{"formula": "Al4In4Te2Se3S3", "sg": "P3m1, no. 156", "xc": "PBE+D3(BJ)", "energy of mixing from In8Te2Se3S3 and Al8Te2Se3S3 in the P3m1 structure [meV/atom]": 22.40, "highest zone-centre vibration of the computed cell [cm⁻¹]": 383.1}